Simulation summary

With Boltzmann equation in r2SCAN, with Sb's mass set to 31, we obtain for wurtzite-derived Mg₂SbN₃ (#36) (temperature: 300, mass of: Sb, mass: 31.0) a Tr(κph)/3 at T = 300 K from the phonon Boltzmann equation at the r2SCAN level, with one atomic species assigned a different mass of 63.78 W/(m K), a lattice thermal conductivity along the most conductive direction at 300 K (BTE, r2SCAN, atomic mass of one element changed) of 72.00 W/(m K), a smallest principal component of the lattice thermal conductivity tensor at 300 K from the Boltzmann transport equation with r²SCAN and a modified mass for one element of 56.78 W/(m K), a ratio of maximum to minimum directional lattice thermal conductivity at 300 K from the Boltzmann transport equation with r2SCAN and an altered atomic mass for one element of 1.27, an isotopically pure average lattice thermal conductivity at 300 K (r2SCAN, BTE, one element's mass changed) of 67.86 W/(m K) and a mean phonon Γ/ω at 300 K (r2SCAN BTE, atomic mass of one species altered) of 0.42 %.
With Boltzmann equation in r2SCAN+rVV10, with Ga's mass set to 114.8, we obtain for ordered Ga₀.₅Al₀.₅Sb (#115) (temperature: 300, mass of: Ga, mass: 114.8) a Tr(κph)/3 at T = 300 K from the phonon Boltzmann equation at the r2SCAN level, with one atomic species assigned a different mass of 22.58 W/(m K), a lattice thermal conductivity along the most conductive direction at 300 K (BTE, r2SCAN, atomic mass of one element changed) of 23.74 W/(m K), a smallest principal component of the lattice thermal conductivity tensor at 300 K from the Boltzmann transport equation with r²SCAN and a modified mass for one element of 20.24 W/(m K), a ratio of maximum to minimum directional lattice thermal conductivity at 300 K from the Boltzmann transport equation with r2SCAN and an altered atomic mass for one element of 1.17, an isotopically pure average lattice thermal conductivity at 300 K (r2SCAN, BTE, one element's mass changed) of 23.11 W/(m K) and a mean phonon Γ/ω at 300 K (r2SCAN BTE, atomic mass of one species altered) of 0.40 %.